Calculated properties

When Na2ZnAc2S5 [P3m1] is calculated with r2SCAN+rVV10, the decomposition energy (negative if stable) is 94 meV/atom.
We ran r²SCAN on BaGa2Ge2 [Cmcm] and found that its decomposition energy (negative if stable) is 20 meV/atom and its D(EF) is 0.11 per eV per atom.
When Ti4N5 [I4/m] is calculated with r²SCAN, the decomposition energy (negative if stable) is 39 meV/atom.
We ran GGA-PBE on B2 ZrRh and found that its decomposition energy (negative if stable) is 59 meV/atom.